| Compound | Symmetry | Case | Theory | Substitution energy [eV] |
|---|---|---|---|---|
| In2Ga4Te5Se | - | arsenic on the tellurium site (site 3 of 5) in a sheet, 1 of 15 replaced | MACE-MPA-0 (machine-learned potential) | 0.63 |
| Bi2Se3O10 | C2/c | manganese on the selenium site (3-fold site), 1 of 6 replaced | PBEsol | -1.46 |
| MgScZr2C | P4/mmm | Mn substituting for Mg, 1 in 8 | r2SCAN+rVV10 | 0.23 |
| A15 Nb3Al | Pm-3n | Cd substituting for Nb, 1 in 24 | HSE06 | 0.03 |